Formula & Symmetry & System & Theory & Remark & Result \\
\hline
Bi2O1.875S1.125 & P21/c & disordered solid solution & r²SCAN & The cell didn't keep the structure that is given, since its atoms moved up to 2.2 Å from their sites, so its values are those of a distorted form & average length of the bismuth–oxygen bonds in this structure 2.21 Å; average length of the bismuth–sulfur bonds in this structure 2.72 Å \\
Bi0.222Al3.778C3 & R-3m & disordered solid solution & r²SCAN & The cell didn't keep the structure that is given, since its atoms moved up to 1.0 Å from their sites, so its values are those of a distorted form & average length of the aluminum–carbon bonds in this structure 2.06 Å; average length of the bismuth–carbon bonds in this structure 2.42 Å \\
Sb0.036B0.964N & P63/mmc & disordered solid solution & r²SCAN+rVV10 & The cell didn't keep the structure that is given, since its atoms moved up to 1.2 Å from their sites, so its values are those of a distorted form & average length of the boron–nitrogen bonds in this structure 1.45 Å; average length of the antimony–nitrogen bonds in this structure 2.00 Å \\
Ca1.875Sr1.125SiO & Pnma & disordered solid solution & r²SCAN+rVV10 & The cell didn't keep the structure that is given, since the atoms of one kind of site moved 0.30 Å together, so its values are those of a distorted form & average length of the strontium–oxygen bonds in this structure 2.50 Å; average length of the calcium–oxygen bonds in this structure 2.38 Å \\
BaTi0.905Zr0.095O3 & Pm-3m & disordered solid solution & r²SCAN & The cell didn't keep the structure that is given, since the atoms of one kind of site moved 0.13 Å together, so its values are those of a distorted form & average length of the zirconium–oxygen bonds in this structure 2.10 Å; average length of the titanium–oxygen bonds in this structure 2.02 Å \\
Ge0.514Pb0.486Te & Fm-3m & disordered solid solution & r²SCAN+rVV10 & The cell didn't keep the structure that is given, since the atoms of one kind of site moved 0.15 Å together, so its values are those of a distorted form & average length of the lead–tellurium bonds in this structure 3.23 Å; average length of the germanium–tellurium bonds in this structure 3.10 Å \\
W0.65Pt0.35Se2 & P63/mmc & random alloy & r²SCAN+rVV10 & The cell didn't keep the structure that is given, since its atoms moved up to 1.4 Å from their sites, so its values are those of a distorted form & average length of the tungsten–selenium bonds in this structure 2.55 Å; average length of the platinum–selenium bonds in this structure 2.68 Å \\
Sc0.7In1.3Ge2O7 & C2/m & random alloy & r²SCAN & The cell didn't keep the structure that is given, since the atoms of one kind of site moved 0.09 Å together, so its values are those of a distorted form & average length of the scandium–oxygen bonds in this structure 2.13 Å; average length of the indium–oxygen bonds in this structure 2.18 Å \\
Sr2Mg0.5Ca0.5WO6 & I4/m & disordered solid solution & r²SCAN & The cell didn't keep the structure that is given, since the atoms of one kind of site moved 0.32 Å together, so its values are those of a distorted form & average length of the magnesium–oxygen bonds in this structure 2.11 Å; average length of the calcium–oxygen bonds in this structure 2.25 Å \\
Ge0.489Sn0.511Te & Fm-3m & random alloy & r²SCAN+rVV10 & The cell didn't keep the structure that is given, since the atoms of one kind of site moved 0.14 Å together, so its values are those of a distorted form & average length of the germanium–tellurium bonds in this structure 3.07 Å; average length of the tin–tellurium bonds in this structure 3.15 Å \\
Ge0.125V0.875O2 & Pmma & disordered solid solution & r²SCAN+U & The cell didn't keep the structure that is given, since the atoms of one kind of site moved 0.10 Å together, so its values are those of a distorted form & average length of the vanadium–oxygen bonds in this structure 1.93 Å; average length of the germanium–oxygen bonds in this structure 1.90 Å \\